DFT results

GaPO4 (C222_1, #20)
functional: PET-OMAD-S (machine-learned potential)
remark: without LO-TO splitting
highest Γ-point phonon frequency: 1146 cm-1